MgPb4S4Se (C2/m) by hybrid DFT (HSE06) => minimum atomic pair distance r_min 2.606 angstrom
BaSr2Ga2Si2, (010) film, about 12 Å thick (on the ordered crystal's own axes), with Na for the outermost Ba by HISS => E_vac − E_F 3.23 eV
Nb3SiN (Cmcm), (110) surface, 6.3 Å film by MACE-MPA-0 (machine-learned potential) => surface energy γ 2.08 J/m^2
Ir2Co5 (C2/m) by DFT (PBEsol) => E_form 0.04 eV per atom
Ni5Ga4Al (P4/mmm), (110) surface, 4.1 Å film by DFT-LDA (remark: doubtful: it includes the strain energy of another functional's geometry) => surface energy γ 1.64 J/m^2
Sr2LaCu9 (C2/m), Zn substituting for Cu (site 3 of 3), 1 in 27 by DFT (PBEsol) => mean density of states in a window of roughly ±0.4 eV centred on E_F 0.525 states/eV per atom
Zr2PbO2 (I4/mmm), hafnium substitutional on zirconium (Hf_Zr), 25% Hf-doped by hybrid DFT (HSE06) => mean density of states in a window of roughly ±0.4 eV centred on E_F 0.341 states/eV per atom
InAlCl6 (C2), sheet, 3 layers by OFR2 => ionisation energy 7.86 eV
Zr2NiP2 (P6_3/mmc), (10-10) slab, 6.5 Å thin film by DFT (PBEsol) (remark: doubtful) => mean density of states in a window of roughly ±0.2 eV centred on E_F 0.457 states/eV per atom
YCoAl5 (P4/mmm), neutral aluminum on the cobalt site (Al_Co), simulation box of 28 atoms by OFR2 => mean density of states in a window of roughly ±0.4 eV centred on E_F 0.333 states/eV per atom
CaRhSn2 (Cmcm), (001) slab, 3.7 Å thin film by r2SCAN+SOC => surface energy γ 1.09 J/m^2
Zr2Ge (P-62m), (10-10) surface, 19.2 Å film by DFT (PBEsol) => mean density of states in a window of roughly ±0.2 eV centred on E_F 0.840 states/eV per atom
Ti5Pt4Pd (P4/mmm), (110) surface, 5.9 Å film by PET-OMat-S (machine-learned potential) => surface energy γ 1.92 J/m^2
Ca3MnNiO6 (R-3c) by evGW0@r2SCAN (remark: not the ground state) => theoretical largest gap near E_F 4.694 eV, theoretical HOMO-LUMO gap 4.694 eV
Zr6CuGa2 (P31m) by optPBE-vdW => mean density of states in a window of roughly ±0.4 eV centred on E_F 1.167 states/eV per atom
Nb2Pd (P4/nmm), copper substitutional on palladium (Cu_Pd), 1/8 substitution by hybrid DFT (HSE06) (remark: doubtful: it includes the strain energy of another functional's geometry) => energy of substitution 0.94 eV